Computed values

| Formula | Space group | Method | U–Se nearest-neighbor distance [Å] | Ce–Se nearest-neighbor distance [Å] | Na–Se nearest-neighbor distance [Å] |
|---|---|---|---|---|---|
| Na3Ce2USe6 | C2/m | r²SCAN+rVV10 | 2.95 | 2.98 | 3.03 |